Calculated properties

Cr5W4 (P-3m1) / OFR2 / formation energy per atom: 0.08 eV/atom
C10H8Br2Cl2N2Pt (P-1) / r2SCAN+D3(BJ) / formation energy per atom: -0.15 eV/atom
Nb2Ti2C3 (R-3m, no. 166) / DFT (PBEsol) / formation energy per atom: -0.71 eV/atom
PbSrInSbO6 (F-43m) / MACE-MPA-0 (machine-learned potential) / formation energy per atom: -1.87 eV/atom
Sn4MgSe5 (I4/m, no. 87) / MACE-MPA-0 (machine-learned potential) / formation energy per atom: -0.57 eV/atom
BeAg2GeS4 (I-4) / r2SCAN meta-GGA / formation energy per atom: -0.54 eV/atom
TaRbBr3 (P6_3/mmc, no. 194) / PET-OMat-S (machine-learned potential) / formation energy per atom: -1.02 eV/atom
InSbS2 (R3m, no. 160) / r2SCAN+rVV10 / formation energy per atom: -0.35 eV/atom
SnAuCu6 (P-6m2, no. 187) / GAM / formation energy per atom: -0.07 eV/atom
ordered Zn2PCl0.5I0.5 (R-3m, no. 166) / DFT (PBEsol) / formation energy per atom: -0.25 eV/atom
Cu2UGe2 (P4/nmm, no. 129) / PET-OMat-S (machine-learned potential) / formation energy per atom: -0.16 eV/atom
InAuPd2 (P4/mmm, no. 123) / MS1 / formation energy per atom: -0.47 eV/atom
AgNaZn3O4 (Cm) / DFT (PBEsol) / formation energy per atom: -1.14 eV/atom
Sn2CdPbSe4 (I4/mmm, no. 139) / SevenNet-0 (machine-learned potential) / formation energy per atom: -0.48 eV/atom
TiCo2PdSi4 (Pm) / SevenNet-0 (machine-learned potential) / formation energy per atom: -0.53 eV/atom
LaAsS (Pnma, no. 62) / DFT (PBEsol) / formation energy per atom: -1.71 eV/atom
NiRuVHf (P4mm, no. 99) / SevenNet-l3i5 (machine-learned potential) / formation energy per atom: -0.44 eV/atom
In7PAs4Sb2 (R3m, no. 160) / DFT (PBEsol) / formation energy per atom: -0.14 eV/atom
InSc6YN8 (C2/m, no. 12) / r2SCAN meta-GGA / formation energy per atom: -1.86 eV/atom
La3AsOS2 (C2/m) / r2SCAN meta-GGA / formation energy per atom: -2.54 eV/atom
O1-NiO2 (P-3m1), started as C2/m / RPA@r2SCAN / formation energy per atom: -0.72 eV/atom
Sc4SbTe4 (I4/m) / r2SCAN meta-GGA / formation energy per atom: -1.31 eV/atom
CaCu (P63/mmc) / optPBE-vdW / formation energy per atom: -0.17 eV/atom
NbW5Ta (Fmm2, no. 42) / DFT (PBEsol) / formation energy per atom: -0.06 eV/atom
Ba4SbBr5 (C2/m, no. 12) / HSE06 hybrid DFT / formation energy per atom: -2.17 eV/atom
CrSc3N (Pm-3m, no. 221) / HSE06 hybrid DFT (remark: not the ground state) / formation energy per atom: -0.82 eV/atom
NbTlBa2O6 (R-3, no. 148) / HSE06 hybrid DFT / formation energy per atom: -2.41 eV/atom
SnPb4S5 (R-3m, no. 166) / MACE-MPA-0 (machine-learned potential) / formation energy per atom: -0.51 eV/atom
Hf4CO (Pmm2, no. 25) / MACE-MPA-0 (machine-learned potential) / formation energy per atom: -1.27 eV/atom
Al4ScY3O12 (Pm, no. 6) / rev-vdW-DF2 (remark: doubtful: it includes the strain energy of another functional's geometry) / formation energy per atom: -3.58 eV/atom
Zr2BP (Cmcm, no. 63) / DFT (PBEsol) / formation energy per atom: -0.99 eV/atom
AlB2-type tantalum diboride / MS1 / formation energy per atom: -0.57 eV/atom; vs lab value: formation enthalpy -209.3 kJ/mol (298 K)